Calculations on the TiNbAlC(101̄0) surface [P3̄m1] with DFT-r2SCAN yield a specific surface energy of 2.1 J/m².
Calculations on the (021) surface of Bi14O20(SO4) [Cm] with DFT-r2SCAN yield a specific surface energy of 0.3 J/m².
Calculations on the (021) surface of Li5GaGe2O8 [Cc] with DFT-r2SCAN (remark: may be polar) yield a specific surface energy of 1.1 J/m².
With DFT-r2SCAN, we obtain for the AgGa₅O₈(1 0 0) surface [F4̄3m] a specific surface energy of 0.7 J/m².
Calculations on the Mg₂ZnP₂(0001) surface [P3m1] with DFT-r2SCAN yield a specific surface energy of 0.7 J/m².
Calculations on the (111) surface of BaMg11Al [C2/m] with DFT-r2SCAN yield a specific surface energy of 0.8 J/m².
With DFT-r2SCAN, we obtain for the TiWSi(112̄1) surface [P6̄2m] a specific surface energy of 2.4 J/m².
With r²SCAN+rVV10, we obtain for the Zr₂Be₁₇(112̄0) surface [R3̄m] a specific surface energy of 2.8 J/m².